Crystal & Symmetry & Case & Method & Result \\
\hline
TmAgS2 & No. 109 & - & r2SCANh & density 6.66 g/cm³; energy above competing phases 16 meV/atom \\
AgCdGaTe3 & No. 9 & temperature: 300, bands: hse06, carriers: electrons, doping: 19 & strained cells' stresses (r2SCAN+rVV10) & longitudinal modulus, as AMSET was given it 67 GPa \\